Calculated properties

gaseous SeO2Br, name: bromodioxoselenium / binary-encounter-Bethe (BEB) theory on G0W0 levels//ωB97X-D3(BJ) (remark: not checked against measurements) / 100 eV total electron ionisation (EI) cross-section 10.1 Å² / 200 eV total electron ionisation (EI) cross-section 8.17 Å² / 500 eV total electron ionisation (EI) cross-section 4.86 Å² / 1000 eV total electron ionisation (EI) cross-section 2.96 Å²
gaseous AuCl2, name: gold dichloride / binary-encounter-Bethe (BEB) theory on G0W0 levels//ωB97X-D3(BJ) (remark: not checked against measurements) / 100 eV total electron ionisation (EI) cross-section 12.3 Å² / 200 eV total electron ionisation (EI) cross-section 9.84 Å² / 500 eV total electron ionisation (EI) cross-section 5.82 Å² / 1000 eV total electron ionisation (EI) cross-section 3.54 Å²
gaseous CF3OCF=CF2, name: perfluoro(methyl vinyl ether) / binary-encounter-Bethe (BEB) theory on G0W0 levels//ωB97X-D3(BJ) (remark: not checked against measurements) / 100 eV total electron ionisation (EI) cross-section 12.6 Å² / 200 eV total electron ionisation (EI) cross-section 11.7 Å² / 500 eV total electron ionisation (EI) cross-section 7.78 Å² / 1000 eV total electron ionisation (EI) cross-section 4.98 Å²
gaseous OiPr, name: isopropoxyl radical / binary-encounter-Bethe (BEB) theory on G0W0 levels//ωB97X-D3(BJ) (remark: not checked against measurements) / 100 eV total electron ionisation (EI) cross-section 9.82 Å² / 200 eV total electron ionisation (EI) cross-section 7.98 Å² / 500 eV total electron ionisation (EI) cross-section 4.76 Å² / 1000 eV total electron ionisation (EI) cross-section 2.91 Å²
gaseous SnMe(OMe)3, name: trimethoxo(methyl)tin / binary-encounter-Bethe (BEB) theory on G0W0 levels//ωB97X-D3(BJ) (remark: not checked against measurements) / 100 eV total electron ionisation (EI) cross-section 20.9 Å² / 200 eV total electron ionisation (EI) cross-section 16.9 Å² / 500 eV total electron ionisation (EI) cross-section 10.1 Å² / 1000 eV total electron ionisation (EI) cross-section 6.14 Å²
gaseous CoCl2(C2H4), name: dichloro(ethylene)cobalt / binary-encounter-Bethe (BEB) theory on G0W0 levels//ωB97X-D3(BJ) (remark: not checked against measurements) / 100 eV total electron ionisation (EI) cross-section 14.7 Å² / 200 eV total electron ionisation (EI) cross-section 12.2 Å² / 500 eV total electron ionisation (EI) cross-section 7.49 Å² / 1000 eV total electron ionisation (EI) cross-section 4.64 Å²